First-principles data

formula  method  remark  result
TaRu(101)/cubic ZrO₂(111)  r2SCAN+rVV10  this method failed a lab check: work of separation  work of separation per unit area 2.35 J/m^2
rhombohedral InSe(0001)/Sr₂Ge(100)  r2SCAN+rVV10  -  work of separation per unit area 0.58 J/m^2; d_min (film–substrate) 3.09 Å; dipole-induced potential shift at the interface 1.90 eV
VN(100)/PtAl(110)  r2SCAN+rVV10  -  work of separation per unit area 1.63 J/m^2; d_min (film–substrate) 1.85 Å; contact potential difference Φ(VN) − Φ(PtAl) -0.97 eV
Fd-3m YRh2(110) on P-4m2 HgCdTe2(112) [zincblende (110)]  r2SCAN+rVV10  this method failed a lab check: work of separation  work of separation per unit area 1.95 J/m^2
WC(10-10)/ScB₁₂(110)  r2SCAN+rVV10  -  work of separation per unit area 4.35 J/m^2; d_min (film–substrate) 1.58 Å; contact potential difference Φ(WC) − Φ(ScB₁₂) 0.57 eV
R-3m Ca2AsI(0001) on P63/mmc SrCuAs(11-20)  r2SCAN+rVV10  -  work of separation per unit area 0.46 J/m^2; d_min (film–substrate) 2.76 Å; dipole-induced potential shift at the interface -0.10 eV
BL TiNbS₄  r2SCAN+rVV10  this method failed a lab check: work of separation  separation energy per unit area 0.347 J/m^2
TeO₂(110)/CaF₂(111)  r2SCAN+rVV10  -  work of separation per unit area 0.35 J/m^2; d_min (film–substrate) 2.41 Å; dipole-induced potential shift at the interface -0.70 eV